Simulation summary

- Zn$_2$Sr$_2$O$_2$TeS (space group P3m1): r²SCAN in-plane (ab) electron effective mass 0.23 m₀, electron effective mass along [001] 0.72 m₀
- Au$_3$Cs$_5$F (space group I4/mcm): r²SCAN electron occupation of the 5p subshell per cesium atom 6.0, occupied Cs 5p band centre relative to E$_F$ -10.74 eV, electron occupation of the 5d subshell per gold atom 9.9, occupied Au 5d band centre relative to E$_F$ -4.26 eV, electron occupation of the 2p subshell per fluorine atom 5.8, occupied F 2p band centre relative to E$_F$ -5.45 eV
- Al$_2$Zn$_3$ (space group R-3m): r²SCAN unscreened free-carrier plasma energy ħω_p 9.70 eV, lowest unscreened intraband plasma energy over electric-field directions 9.00 eV, lowest plasmon energy ħω_pl 14.04 eV, localized surface plasmon resonance quality factor −ε$_1$/ε$_2$ at 633 nm 1.2, solar absorptivity of the opaque material 14 %, luminous transmittance of a 10 nm thick film 10 %
- HfO$_5$S (space group Pnma): r²SCAN theoretical density 4.35 g cm⁻³